La4AuBr5 (space group C2/m), (010) surface, 8.1 Å film by HSEsol -> theoretical band gap 0.0 eV
Cu2HgSnSe2S2 (space group Fmm2) by LAK (remark: doubtful: it includes the strain energy of another functional's geometry) -> energy of mixing from Cu2HgSnSe4 and Cu2HgSnS4 in the I-42m structure 6.489 meV/atom
LuZn2 (space group Imma), (110) surface, 3.7 Å film by HISS (remark: doubtful) -> density of states within about 0.2 eV of the Fermi level 0.687 states/eV per atom
NaAgC2N2 (space group R-3m), Cd(Ag), 1 in 4 by DFT (LDA) (remark: doubtful) -> net spin moment of the cell 0.000 μB, largest spin moment on one atom 0.000 μB
CuSO4, atomically thin sheet by TM -> electron affinity 6.5 eV
Pt5Al (space group C2/m), (100) surface, 17.2 Å film by MEAM (force field) -> surface energy 2.3 J/m²
Cu2MoTe4 (space group I-4), Mo(Cu)^{0}, 35-atom cell by WC -> net spin moment of the cell 0.992 μB, largest spin moment on one atom 0.568 μB
Rh2PdAl3 (space group P4/mmm), Au(Pd), 1 in 4 by DFT (r2SCAN) -> lattice constant a 2.940 Å, lattice constant c 9.524 Å, mean distance from the doped site to its 14 nearest neighbours 2.845 Å, change in volume per atom 1.111 %
Hg3ZrSe2Cl6 (space group P2_1/c), Ga(Hg) (site 1 of 2), 1 in 6 by DFT (LDA) (remark: doubtful: the moment doesn't fit the electron count, so bands are partly filled on this k-mesh) -> net spin moment of the cell 0.818 μB, largest spin moment on one atom 0.153 μB
Ruddlesden–Popper Ba3Sn2O7, Pb(Sn), 1 in 4 by DFT (r2SCAN) -> theoretical widest gap near the Fermi level 1.820 eV, theoretical gap between filled and empty levels 1.820 eV
Fe2ZnAl (space group P4/mmm) by PET-OMat-S (machine-learned potential) -> shear modulus (Hill average) 49.43 GPa, Young's modulus (Hill average) 132.2 GPa, elastic constant C11 167.0 GPa, elastic constant C12 148.5 GPa, elastic constant C13 107.5 GPa, elastic constant C33 164.5 GPa
ordered Cd0.75Hg0.25S0.75Se0.25 (space group Cm) by Stillinger-Weber (force field) -> volume 26 Å³ per atom
CaGe3 (space group I4/mmm), (100) surface, 7.6 Å film by PET-MAD-S 1.6 (machine-learned potential) -> surface energy 0.5 J/m²
AlB2-type ZrB2, (10-11) surface, 6.5 Å film by DFT (PBEsol) -> density of states within about 0.2 eV of the Fermi level 0.327 states/eV per atom
LiSrBi (space group P4/nmm), (100) surface, 12.0 Å film by PBEsol+D3 -> ionization potential 3.5 eV
D022 NbPd3 (space group I4/mmm), Hf(Nb), 1 in 9 by DFT (r2SCAN) -> lattice constant a 3.909 Å, lattice constant c 8.029 Å, mean distance from the doped site to its 12 nearest neighbours 2.811 Å, change in volume per atom 0.435 %